Simulation summary

crystal, space group, functional, remark, result
film of Ca4P2O(001) (I4/mmm) on silica(001) (P4_12_12), -, r2SCAN+rVV10, -, minimum atom–atom distance between film and substrate 2.18 angstrom
tungsten disulfide (0001) (P6_3/mmc) with a sodium(110) (Im-3m) overlayer, -, r2SCAN+rVV10 with HSE06 band edges, this method failed a lab check: a barrier's change between two metals on one substrate, n-type Schottky barrier height 0.424 eV; p-type Schottky barrier height 1.08 eV
Pmn21 WTe2(001) on Im-3m V(111), -, r2SCAN+rVV10, -, work of separation 2.09 J/m2; minimum atom–atom distance between film and substrate 2.60 angstrom; contact potential difference (CPD) 0.799 eV
Y4HfN5, C2/m, DFT (r2SCAN), -, energy released on reaction with solid Cu 0.00 eV per Cu atom; mass of Cu taken up in step 1 relative to initial sample mass 0.0 %
film of zinc pyrovanadate (021) (C2/m) on aluminum antimonide (110) (F-43m), -, r2SCAN+rVV10, -, work of separation 1.21 J/m2; minimum atom–atom distance between film and substrate 1.78 angstrom; interface dipole potential 0.749 eV
Pm-3m Ni3Ge(110) on Pnma Sr3GeO(100), -, r2SCAN+rVV10 with HSE06 band edges, this method failed a lab check: a barrier's change between two metals on one substrate, n-type Schottky barrier height 0.894 eV; p-type Schottky barrier height -0.237 eV
film of bismuth indate (010) (Pna2_1) on arsenic triselenide (010) (P2_1/c), -, r2SCAN+rVV10, -, work of separation 0.548 J/m2; minimum atom–atom distance between film and substrate 1.76 angstrom; interface dipole potential -0.375 eV
film of iridium triphosphide (100) (Im-3) on magnesium aluminate (100) (Fd-3m), -, r2SCAN+rVV10, -, minimum atom–atom distance between film and substrate 1.63 angstrom
titanium nitride (001)/MoN-terminated molybdenum mononitride (11−20) (δ-MoN type), -, r2SCAN+rVV10, -, interfacial distance 2.00 angstrom
Imma BaAg2(011) on Pnma LaGaO3(100), -, r2SCAN+rVV10, -, minimum atom–atom distance between film and substrate 2.46 angstrom; interface dipole potential -1.35 eV
monoclinic ZnBe2Se3, Cc, r2SCAN+rVV10, -, adhesion energy per unit area on Ag(001) calculated with r2SCAN+rVV10 0.74 J/m2
"film of strontium metaantimonate (10-11) (P-31m) on titanium dioxide (101) (P4_2/mnm), fit 2", -, r2SCAN+rVV10, -, work of separation 1.25 J/m2; minimum atom–atom distance between film and substrate 1.88 angstrom; interface dipole potential -0.0578 eV
Cu(111) on Ga2O3(010) (β-gallia structure), -, r2SCAN+rVV10, -, interfacial distance 1.89 angstrom
"Fm-3m HfC(100) on F-43m CuI(100), fit 2", -, r2SCAN+rVV10 with HSE06 band edges, this method failed a lab check: a barrier's change between two metals on one substrate, n-type Schottky barrier height 1.93 eV; p-type Schottky barrier height 0.623 eV
hexagonal titanium arsenide, P6_3/mmc, DFT (r2SCAN), -, bulk elastic modulus 127 GPa
Mo3Lu deposited on hafnium oxide, -, DFT (r2SCAN), a learned potential made the glass, vacuum WF of the gate electrode with the dielectric removed 3.26 eV; work of separation W_sep without relaxation 3.30 J/m2